First-principles data

| Crystal | Symmetry | System | Theory | Remark | Result |
|---|---|---|---|---|---|
| bare AlN(10-10) | - | gain peak (mostly the umbrella of CH3 bonded to Al and Si) in the infrared difference spectrum (after less before, reacting groups only, field normal to the surface, 20 cm-1 line width) of the step SiMe3(NMe2) → SiMe3* + NMe2*, 0.9 nm² surface cell | r2SCAN+rVV10 | the product may have lower forms | harm. freq. 1277 cm^-1 |
| bare Cu(111) surface | - | C atom (bonded to 3 H and Sb; one of 3 alike) of intact adsorbed SbMe3, coverage 1.14 × 10¹⁴ cm⁻² | r2SCAN ΔSCF on r2SCAN+rVV10 geometries | its lab check passed, but had no case like this | carbon 1s electron binding energy below the Fermi level after calibration against a single experimental peak 284.25 eV |
| alpha-quartz SiO2 | P3221 | As substituting for Si paired with an O vacancy, M_tot = 0 μ_B at q = +1, M_tot = 1 μ_B at q = 0, metastable state at q = 0 | r2SCAN meta-GGA | this method missed its lab check | trap level Et − Ev (0/1+) 4.18 eV; trap depth Ec − Et (0/1+) 2.42 eV |
| gas-phase ion-pair formation e⁻ + BH2(SMe) → BH2⁺ + SMe⁻ + e⁻ | - | - | PBE0-D3(BJ)//ωB97X-D3(BJ) | not checked against measurements | thermochemical threshold at 0 K 11.45 eV |